We ran DFT-PBEsol on a thin (001)-oriented layer of Ta3N5 (tritantalum pentanitride) (approximately 10 Å thick, with Sb on the outermost Ta sites) and found that its electron affinity is 4.48 eV. When the (11-20) surface of NaBiSSe in R3m (8.2 Å film) is calculated with DFT-PBEsol, the electron affinity is 3.18 eV.